We ran HSE06 at r2SCAN's lattice on a Ca substitutional on Zr neighboring a C substitutional on O in baddeleyite (ZrO₂) (C1-symmetric defect at the 3-fold O site, q = -1) and found that its bond length C-O (at the defect) is 1.430 Å.

When a C atom (in C5O5W; bonded to O and W) of reacted W(CO)6 (split into C5O5W (on Cu) and CO (on Cu)) on clean Cu(100) (surface coverage 0.99 nm⁻²) is calculated with r2SCAN+rVV10 (remark: other products may be lower), the bond length C-O is 1.14 Å, the bond length C-W is 2.00 Å and the height above the adsorbate-free surface's top heavy atom is 4.1 Å.

We ran PBEsol at r2SCAN's lattice on a Cl substitutional on O neighboring a C substitutional on Al in α-Al₂O₃ (q = +1, point group C1) and found that its bond length C-O (the shortest at the defect) is 1.360 Å.